DFT results

When indium-doped wurtzite GaN (33.3% of cation sites) ((0001) film at -3% biaxial strain, one quasi-random Ga32In16N48 cell) is calculated with r2SCAN (remark: not checked against measurements), the longitudinal sound speed along c at open circuit is 7.57 km/s.

When the gas-phase dissociative electron attachment e⁻ + Co(MeCp)2 → Co(MeCp)⁻ + MeCp is calculated with r²SCAN-D4//ωB97X-D3(BJ) (remark: not checked against measurements), the thermochemical threshold energy at 0 K is 3.07 eV.

When adsorbed SiI3CH2CHCH2 on the Ni-terminated (100) surface of δ-Ni2Si (axis convention b < a < c) is calculated with rev-vdW-DF2 (remark: this method missed its lab check on binding energies; some starts fell apart, so it may be short-lived), the harmonic free energy of adsorption at 10 Pa (200 °C) is -0.87 eV, the harmonic free energy of adsorption at 10 Pa (300 °C) is -0.55 eV and the harmonic free energy of adsorption at 10 Pa (400 °C) is -0.23 eV.

We ran r²SCAN ΔSCF on an O atom (of a hydroxyl; neighbours In at 2.16 Å (which has 6 O), In at 2.30 Å (6 O); H at 0.984 Å; 0.98 Å from the defect) at interstitial H (charge -1; as a hydroxyl; nearest metals Zn at 2.2 Å, In at 2.6 Å, Zn at 2.9 Å, In at 3.1 Å and In at 3.1 Å) in amorphous oxide of In and Zn in the atomic ratio 2:1 (remark: a learned potential made the glass; the structure isn't a minimum in HSE06; it may ionize in a larger cell; metals trap two of the electrons, and in HSE06 such forms are almost never as stable as charge +1; includes a lasting rearrangement of the glass; without the cell's charged background, about 0.2 eV higher per unit of positive charge) and found that its core-level O 1s binding-energy shift (relative to its element's mean in the defect-free film) is 1.18 eV.

When a Si dangling bond (backed by two C and one N) (charge +1; 0.9 Å into the 4H-SiC from the interface; nearest its centre are Si at 0.0 Å, N at 1.7 Å and C at 1.8 Å) in a stack of nitrided SiO2 film on a 4H-SiC(11-20) substrate is calculated with PBEsol on HSE06 geometries (remark: atoms' shifts narrowly missed their lab check; one small model of the interface), the initial-state Si 2p binding-energy shift caused by the defect (one atom 0.0 Å from the defect's centre) is 1.78 eV, the initial-state N 1s binding-energy shift caused by the defect (one atom 1.7 Å from the defect's centre) is 1.13 eV, the initial-state C 1s binding-energy shift caused by the defect (mean over 2 atoms 1.8 Å from the defect's centre) is 1.11 eV, the initial-state Si 2p binding-energy shift caused by the defect (mean over 2 atoms 2.8 Å from the defect's centre) is 0.73 eV, the initial-state Si 2p binding-energy shift caused by the defect (one atom 2.9 Å from the defect's centre) is 0.76 eV and the initial-state Si 2p binding-energy shift caused by the defect (one atom 3.1 Å from the defect's centre) is 0.61 eV.

We ran transition-state theory on rev-vdW-DF2//r²SCAN+rVV10 on the reaction SiH3(nBu) → C4H11Si* + H* (by C-H scission; SiH3(nBu) = butylsilane) on Cu(111) (clean surface) (0.88 nm² cell, gas at 10 Pa) (remark: this method missed its lab check on sticking probabilities; with estimated vibrations) and found that its log10 of the rate constant of the reaction from the adsorbed state in s⁻¹ (250 °C) is 1.4.

When Al2Lu in amorphous form (melt-quenched, atoms at rest) is calculated with r²SCAN + Kubo-Greenwood on PBEsol geometries (remark: this method missed its lab check on glasses; a learned potential made the glass), the residual resistivity is 137 μΩ cm.

We ran PBEsol ΔSCF on r²SCAN+rVV10 geometries on a surface Al atom (bonded to 6 Ru and 4 Al, and to 2 Co of the adsorbate; 0.1 Å below the adsorbate-free surface's top heavy atom) beside reacted dicobalt hexacarbonyl tert-butylacetylene (split into C10H9Co2O4 (on Al and Ru), 2 × CO (on Ru) and H (on Ru)) on bare RuAl(110) surface (coverage 1.00 per nm²) (remark: its lab check passed, but had no case like this; other products may be lower) and found that its core-level Al 2p3/2 binding-energy shift (relative to the substrate's own line) is 0.39 eV.

We ran HSE06 on lutetium-doped wurtzite Al0.83Sc0.17N (2.08% of cation sites) (stress-free, one quasi-random Al39Sc8LuN48 cell, single domain) (remark: not checked against measurements) and found that its elastic constant C11 is 345 GPa, its elastic constant C12 is 144 GPa, its elastic constant C13 is 127 GPa, its elastic constant C33 is 278 GPa and its elastic constant C44 is 107 GPa.

We ran ωB97X-D3(BJ) on gaseous WF5(NHMe)⁻ (doublet, anion of: pentafluoro(methylamido)tungsten) and found that its zero-point energy is 1.765 eV.

When the aqueous cleavage of the Ge-Ge bond of Ge(GeH3)(OH)2-GeH3 (a cluster model of germanium) by F⁻ with NH4⁺ (3 further explicit waters, etchant at 1 mol/L, its parts already together, associative path) is calculated with LC-ωPBE-D3(BJ)/SMD//B3LYP-D4 (remark: this method missed its lab check; ωB97M-V's barriers for Ge and SiGe are far above those from measured etch rates), the Gibbs energy barrier at 25 °C (largest rise from the reactants or any minimum reached first) is 126.8 kJ/mol and the log10 of the Eyring rate per bond in s⁻¹ (25 °C, 1 mol/L of preassociated etchant) is -9.4.

When gas-phase fragmentation of the TiHF3⁻ anion to F⁻ and neutral TiHF2 is calculated with ωB97M-V//ωB97X-D3(BJ) (remark: not checked against measurements), the dissociation energy at 0 K is 4.17 eV.

When the oxygen interstitial paired with boron at the carbon position in 4H-silicon carbide (4H polytype, charge 0, spin 1/2, on the hexagonal site of C, about Cs symmetry, nucleus: C with 4 Si at 1.88 to 1.91 Å, 2.92 Å from the atom with the most spin) is calculated with DD-PBE0 on HSE06 geometries (remark: this charge is never the stable one), the isotropic ¹³C hyperfine coupling a is 86.9 MHz, the axial ¹³C hyperfine coupling b (A∥ = a + 2b) is 9.84 MHz and the net spin on the atom (in its Voronoi cell) is 0.110 electrons.

We ran r²SCAN-D4//ωB97X-D3(BJ) on the gas-phase abstraction pathway from AlCl3 + SiH3 to AlCl2 + SiH3Cl (remark: the same calculation in ωB97M-V missed its lab check on activation energies; the saddle lies below the separated products) and found that its activation enthalpy at 298 K (from separated reactants, doublet path) is 10.3 kJ/mol.

When an O atom (bonded to 1 In and 3 Ga; 2.63 Å from the defect) (the lower in shift of 2 such) at interstitial H (charge +1; as a hydroxyl; nearest metals Ga at 2.3 Å, In at 2.6 Å, Ga at 2.6 Å, Zn at 2.7 Å and Ga at 2.9 Å) in amorphous-phase InGaZnO4 is calculated with r2SCAN (remark: not checked against measurements; a learned potential made the glass; without the cell's charged background, about 0.2 eV higher per unit of positive charge; with the core hole its sign may differ), the initial-state O 1s binding-energy shift (relative to its element's mean in the defect-free film) is 0.30 eV and the initial-state O 1s binding-energy shift (relative to the same atom without the defect) is 0.11 eV.

When niobium at the germanium position in zinc-blende Ge0.5Si0.5 (ordered model, charge +1, Nb relaxed off the site, no free-carrier scattering, 1e20 defects/cm³) is calculated with PBEsol (partly with r²SCAN force constants) + T-matrix and Boltzmann transport (remark: the same calculation in r2SCAN missed its lab check on dopants that give free carriers; from a small supercell, whose images affect the defect strongly; the real, disordered material conducts heat much less well), the lattice thermal conductivity at 300 K (with only the defect's mass change) is 97.8 W/(m K) and the lattice thermal conductivity at 300 K (with only the defect's force-constant change) is 43.0 W/(m K).